Calculated properties

Calculations on Ge incorporated on the Al sublattice (GeAl) (next to 3 As and 1 P) in Al2PAs (R3m, rhombohedral) (under +0.5% of biaxial strain in the (0001) plane ({111} on the underlying cubic axes), 1 in 14) with MS2 (remark: doubtful: it includes the strain energy of another functional's geometry) yield a substitution energy of 2.22 eV.
Calculations on HfTiGe2Si2 (C2) with MACE-MPA-0 (machine-learned potential) yield a formation energy of -0.42 eV/atom.